Computed values

According to PET-OMat-S (machine-learned potential), WRuCu2 [Amm2] has a G_Hill of 79.96 GPa, a Hill-averaged Young's modulus of 213.7 GPa, a Poisson's ratio (Voigt–Reuss–Hill average) of 0.336, a longitudinal sound velocity v_l (polycrystalline) of 5.052 km s⁻¹, an aggregate shear-wave velocity V_S of 2.509 km s⁻¹ and a Θ_D (elastic) of 352.4 K. At the PET-MAD-S 1.6 (machine-learned potential) level, ordered K₀.₅Rb₀.₅IBr₀.₅Cl₀.₅ [P1, #1] shows a G_Hill of 4.39 GPa, a Hill-averaged Young's modulus of 11.64 GPa, a frequency of the highest optical mode at Γ in the computed cell of 183.3 cm⁻¹, a Poisson's ratio (Voigt–Reuss–Hill average) of 0.326, a longitudinal sound velocity v_l (polycrystalline) of 2.270 km s⁻¹ and an aggregate shear-wave velocity V_S of 1.154 km s⁻¹. According to HSE06 hybrid DFT, Ag₂Au [Cmcm, #63] (same cell size and shape as Ag₂In) has a density of states within about 0.2 eV of the Fermi energy of 0.243 states/eV per atom. According to HSE03, rhombohedral barium bismuthate ((112̄0) plane strained biaxially by +2.25%, remaining dimensions unchanged) (remark: doubtful: the cells may differ in a second way, such as a distortion that only some of them made, so their differences needn't come from the stated change) has a calculated band gap of 0.52 eV. According to r2SCAN meta-GGA, Mg2CdZnSe4 [Cm] (remark: without LO-TO splitting) has a top zone-centre optical mode of 306 cm⁻¹. At the WC level, Rh2CuGa [Fm-3m] shows a density of states within about 0.2 eV of the Fermi energy of 1.004 states/eV per atom and an average Fermi velocity of 3.442 10⁵ m/s. At the r2SCAN meta-GGA level, MoCr₇ [I4/mmm, #139] (remark: doubtful: a missing or small moment may come from starting with too little spin, or none) shows a formation energy per atom of 0.28 eV per atom. At the PET-OMat-S (machine-learned potential) level, Mg₄Zn₂S₄TeSe [Cm, #8] ([001], [010] shear strain component = +1.5%) shows a lowest q = 0 optical phonon frequency ν_opt (minus sign if imaginary) of 60.00 cm⁻¹. According to r2SCAN meta-GGA, WC-type ruthenium monoboride ((101̄0) biaxial strain, ε = -1%) has a density of states within about 0.2 eV of the Fermi energy of 0.263 states/eV per atom, an average Fermi velocity of 7.012 10⁵ m/s, an energy difference ΔE with respect to the unstrained lattice of 4.540 meV/atom and a mean in-plane stress (negative in compression) of -7.349 GPa. According to SOGGA, Pb₂WO₅ [C2/c, #15] has a directionally averaged hole effective mass (harmonic mean) of 0.729 m_e. At the BLYP level, SnSi6C [P-42m] (-1.2% biaxial strain in the (001) plane) shows an energy difference ΔE with respect to the unstrained lattice of 2.810 meV/atom and a mean in-plane stress (negative in compression) of -1.873 GPa. In experiments on Bi2GeO5 (orthorhombic, Cmc21), the optical gap is 3.35 eV (powder, nanostructure, from absorption edge near 370 nm, nanosheet microflowers, UV-vis diffuse reflectance). According to DFT-LDA, Bi₂GeO₅ [Cmc2₁, #36] ((001) plane strained biaxially by +3%, remaining dimensions unchanged) has a calculated band gap of 2.49 eV.